Computed values

α-cristobalite SiO2(101) with a single-silanol density of 4.9 nm⁻², band of the symmetric Si-O stretch of O bonded to C and Si (mixed with the skeletal bend at Si bonded to C and three O; one mode per cell) at the reacting site after the step O-H* + SiPh(OMe)3 → O-SiPh(OMe)2* + MeOH, computational cell 1.6 nm² in area
functional: DFT-PBEsol
remark: another conformer than in r2SCAN+rVV10; the product may have lower forms
mean internuclear distance r of the bonds taking part in the stretch: 1.656 Å